Calculated properties

TM predicts that Na2MnF6 in P-31m (spins alternating (11-20) planes) has a largest atomic spin magnetic moment of 2.684 Bohr magnetons. hybrid DFT (HSE06) predicts that monoclinic LiSc₂OsO₆ in P2₁/c (+1.5% biaxial strain parallel to (001)) has a largest atomic spin magnetic moment of 2.201 Bohr magnetons. DFT (r2SCAN) gives MgMnF6 in Fm-3m (spins 90° spiral) a largest atomic spin magnetic moment of 2.401 Bohr magnetons and a ΔE vs. the calculation with initially parallel spins of -1.676 meV per Mn atom. DFT (r2SCAN) predicts that tetragonal Cs₂RbVOF₅ in I4mm has a largest atomic spin magnetic moment of 1.039 Bohr magnetons.